Simulation summary

GaN, K_{Ga} center, charge -1, spin 1/2, about Cs symmetry, nucleus: Ga with 4 N at 1.93 to 1.94 Å, 1.94 Å from the atom with the most spin, mean of 2 alike
functional: HSE06
remark: the isotropic part lacks core polarization
isotropic hf interaction constant a of ⁶⁹Ga: -88.9 MHz
dipolar hyperfine coupling T(⁶⁹Ga) (A∥ = A_iso + 2T): -1.45 MHz